First-principles data

At the hybrid DFT (HSE06) level, a C vacancy near the interface of SiO2 on 4H-SiC(1-100) (3.7 Å into the 4H-SiC from interface 1, at a site bonded to 4 Si) (remark: one site in one model; this method missed its lab check) shows a vertical transition level for charge +2 to +1 above the VBM of 4H-SiC of 1.82 eV, an ionic relaxation energy in charge state +1 after a vertical transition from charge state +2 of 0.49 eV, a vertical transition level for charge +1 to +2 above the VBM of 4H-SiC of 0.81 eV, an ionic relaxation energy in charge state +2 after a vertical transition from charge state +1 of 0.52 eV and a mass-weighted atomic displacement on charge capture or emission, ΔQ (+2/+1) of 1.6 amu^½ Å. According to hybrid DFT (HSE06), a substitutional silicon defect (Si_C) near the Al2O3-on-SiC interface (4H polytype, (0001) plane) (5.8 Å inside 4H-SiC from interface 2, where its C face (000-1) meets Al2O3, site bonded to 4 Si) (remark: one site in one model; one charge is only metastable; this method missed its lab check) has a vertical transition level for charge +2 to +1 above the VBM of 4H-SiC of 0.04 eV, an ionic relaxation energy in charge state +1 after a vertical transition from charge state +2 of 0.28 eV, a vertical transition level for charge +1 to +2 above the VBM of 4H-SiC of -0.40 eV, an ionic relaxation energy in charge state +2 after a vertical transition from charge state +1 of 0.16 eV and a mass-weighted atomic displacement on charge capture or emission, ΔQ (+2/+1) of 0.9 amu^½ Å.